Calculated properties

DFT (PBE) predicts that a neutral O vacancy (next to 1 W) in WO3 (space group P4/nmm) (32-atom cell) has a largest displacement of a host atom of 0.445 angstrom.
PBE+D3(BJ) gives neutral interstitial selenium (Se_i) in Ti2ZrSSe5 (space group P3m1) (36 atoms per supercell) a largest displacement of a host atom of 0.317 angstrom.
DFT (PBEsol) predicts that neutral interstitial germanium (Ge_i) in ordered Ge0.5Si0.5C (space group P63mc) (32 atoms per supercell) has a largest displacement of a host atom of 2.306 angstrom.
rVV10 gives neutral hydrogen at an interstitial site (H_i) in Ge2Sc2Te5 (space group P-3m1) (36 atoms per supercell) a largest displacement of a host atom of 0.111 angstrom.
DFT (PBE) gives a neutral oxygen monovacancy (VO) (site 5 of 6) in ordered Hf0.75Zr0.25O2 (space group Pmm2) (24 atoms per supercell) a largest displacement of a host atom of 0.134 angstrom.
DFT (PBEsol) predicts that a neutral oxygen monovacancy (VO) in t-HfO2 (24 atoms per supercell) has a largest displacement of a host atom of 0.073 angstrom.
DFT (PBEsol) predicts that a neutral H interstitial in In2GaAlO6 (space group P-6m2) (30-atom cell) has a largest displacement of a host atom of 0.394 angstrom.
DFT (PBE) gives a neutral oxygen monovacancy (VO) (site 3 of 4) in BaSrSb4O12 (space group P2/m) (36 atoms per supercell) a largest displacement of a host atom of 0.219 angstrom.
DFT (PBEsol) gives a neutral H interstitial in SrSi2 (space group P4332) (24-atom cell) a largest displacement of a host atom of 0.244 angstrom.
DFT (PBE) predicts that neutral fluorine at an interstitial site (F_i) in Au2BiSbTe4 (space group P1) (32 atoms per supercell) has a largest displacement of a host atom of 0.573 angstrom.
DFT (PBEsol) predicts that a neutral Ti interstitial in Hf2ZrTiO8 (space group Pm) (24-atom cell) has a largest displacement of a host atom of 0.203 angstrom.
DFT (r2SCAN) predicts that a neutral fluorine monovacancy (VF) (3-fold site) in orthorhombic perovskite NaMgF3 (40 atoms per supercell) has a largest displacement of a host atom of 0.087 angstrom.